Calculated properties

Task: estimate the DFT (r2SCAN) result for F at a vacancy trap on the C sublattice of Ti2AlC in #194 (remark: not checked against measurements).
Answer: log10 of the vacancy concentration per host atom required to trap 50% of the F at 100 °C -19.3, log10 of the vacancy concentration per host atom required to trap 50% of the F at 400 °C -10.7 and log10 of the vacancy concentration per host atom required to trap 50% of the F at 800 °C -6.7